First-principles data

Q: What does r²SCAN give for a neutral B interstitial in UBC in Cmcm (24-atom cell, from the pure elements)?
A: The formation energy is 1.72 eV.

Task: estimate the r²SCAN result for Sr2Mg3CdSb2Bi2 in Cm.
Answer: formation energy -0.78 eV/atom

Q: What does HSE give for SrB2C2 in I4/mcm?
A: The calculated band gap is 0.87 eV.

Task: estimate the HSE06@PBE result for the (001) surface of MgNaSb in P4/nmm (7.6 Å thick layer).
Answer: calculated smallest direct gap 1.831 eV

Task: estimate the PET-OMAD-S (machine-learned potential) result for Ir7SbSi10 in Cm (close pair) (remark: doubtful: the cells may differ in a second way, such as a distortion that only some of them made, so their differences needn't come from the stated change).
Answer: interaction energy of the pair (negative for attraction) -0.525 eV

Q: What does DFT-LDA give for the (001) surface of Ni4Co in I4/m (5.2 Å thick layer)?
A: The magnetic moment is 0.92 μB/atom.

Task: estimate the r²SCAN result for a substitutional Bi impurity at the P site in Rh3P2 in C222 (sublattice concentration 1/12).
Answer: density of states within about 0.4 eV of the Fermi level 0.398 states/eV per atom

Task: estimate the r²SCAN result for Ge substituting for Co in Co2ZrSi2 in I4/mmm (1 in 10).
Answer: density of states within about 0.4 eV of the Fermi level 0.523 states/eV per atom

Q: What does optB88-vdW give for the (11-20) surface of CaCsSbBr6 in P312 (11.0 Å thick layer)?
A: The ionization potential is 6.60 eV.

Q: What does HSE give for a neutral Ge-site vacancy (5-fold site) in Zr3Ge3N8 in Imm2 (28-site supercell, all Δμ = 0 relative to the elemental phases) (remark: doubtful: it includes the strain energy of another functional's geometry)?
A: The formation energy is 3.00 eV.

Task: estimate the r²SCAN result for a neutral Sb interstitial in In3GaSb4 in P-4m2 (32-atom cell, from the pure elements) (remark: doubtful).
Answer: formation energy 2.77 eV

Task: estimate the PET-OMat-S (machine-learned potential) result for Sc3Rh2PdGa3 in P-62m.
Answer: shear modulus (Hill average) 39.13 GPa, Young's modulus (Hill average) 105.0 GPa, elastic constant C11 169.5 GPa, elastic constant C12 93.07 GPa, elastic constant C13 92.49 GPa and elastic constant C33 117.6 GPa